hexagonal carborundum (SiC) (P6<sub>3</sub>mc), polytype 4H, tensile axis [2-1-13], other σ<sub>ij</sub> = 0 by r2SCAN → tensile Cauchy stress σ at a strain of 15% 49.5 GPa, tensile Cauchy stress σ at a strain of 16.5% 50.1 GPa, tensile Cauchy stress σ at a strain of 17.5% 49.9 GPa, tensile Cauchy stress σ at a strain of 18.8% 48.5 GPa, tensile Cauchy stress σ at a strain of 20% 45.1 GPa
B-Nb2O5 (C2/c), interstitial Si by r2SCAN with HSE06 band edges + a polaron self-interaction correction (remark: a lower state may be missing) → zero-phonon line for hole capture in charge state +3 3.17 eV, reorganisation energy λ for hole capture by a centre of charge +3 0.94 eV, mean phonon energy E<sub>ph</sub> for capture of a hole by the +3 charge state 80 meV, lower bound on the electron–phonon coupling strength (Huang–Rhys S) for hole capture at defect charge +3 11.8, crossing-point barrier for nonradiative multiphonon hole capture by the center in charge state +3 1.33 eV, 300 K emission peak width (FWHM) for capture of a VBM hole by the +3 charge state 0.67 eV
the second transition state in the aqueous cleavage of the Si-N bond of Si(NH2)3-NH2 (a cluster model of silicon nitride) by water, 3 further explicit waters, in pure water, associative path; at this point: Si-N breaks by ωB97M-V/SMD//B3LYP-D4 → Si-N WBO (bond to leaving group) 0.11, IAO charge on the central Si atom 1.79 e, leaving-nitrogen IAO charge -0.85 e
non-crystalline In–Ga–Zn oxide with [In]:[Ga]:[Zn] = 3:2:1, Ga atom (bonded to 4 O; 3.51 Å from the defect) at interstitial H (charge -1; as a hydroxyl; nearest metals In at 2.6 Å, In at 2.7 Å, In at 2.9 Å, In at 2.9 Å and Ga at 3.2 Å) by LAK on r2SCAN geometries (remark: such values missed their lab check; a learned potential made the glass; it may ionize in a larger cell; metals trap two of the electrons, and in HSE06 such forms are almost never as stable as charge +1) → C_Q(⁷¹Ga) -8.7 MHz
interstitial H near the interface of Si2N2O on Si(001), 4.5 Å into the amorphous Si2N2O from interface 2, bonded to 1 N at charge +1, bonded to 2 Si at charge -1 by HISS (remark: one site in one model; one charge is only metastable; its depth differs with its charge; the same calculation in HSE06 missed its lab check) → E(+1/0) − E<sub>V</sub>, with E<sub>V</sub> of Si 4.29 eV, E(+1/-1) − E<sub>V</sub>, with E<sub>V</sub> of Si 2.20 eV
the aqueous oxidation of the Ge-H bond of Ge(GeH3)(OH)2-H (a cluster model of germanium) by H2O2, 3 further explicit waters, etchant at 1 mol/L, one-step oxidation by ωB97M-V/SMD//B3LYP-D4 (remark: this method missed its lab check) → ΔG(separated reactants → reactant complex) at 25 °C 17.9 kJ/mol, ΔG of the product complex vs. separated reactants (25 °C) -362.9 kJ/mol
α-cristobalite SiO<sub>2</sub>(101) surface with 2.4 OSi(CH3)3 and 2.4 OH groups per nm², Ga atom (bonded to 3 C, and to O of the surface) of intact adsorbed GaMe3, coverage 0.61 × 10¹⁴ cm⁻² by r2SCAN on r2SCAN+rVV10 geometries (remark: one of several forms of this termination) → ground-state Bader charge of Ga 1.31 e, q<sub>Bader</sub>(Ga) with the core hole (hole charge included) 1.59 e, increase in the adsorbate's Bader electron population with the core hole (an overestimate of the charge transfer) 0.14
amorphous GaZnO_x (Ga/Zn = 1/1), H atom (neighbours Ga at 1.59 Å (which has 4 O), Zn at 1.91 Å (3 O); nearest O at 2.83 and 2.83 Å) at an O vacancy holding one H (charge 0; as H on metal; the missing O was bonded to 2 Ga and 1 Zn; nearest metals Ga at 1.9 Å, Ga at 1.9 Å, Zn at 2.0 Å, Ga at 3.6 Å and Ga at 3.6 Å) by r2SCAN (remark: a learned potential made the glass; it may ionize in a larger cell; this form is never the stable one in HSE06) → s-projected atomic spin population (PAW sphere) 0.013 electrons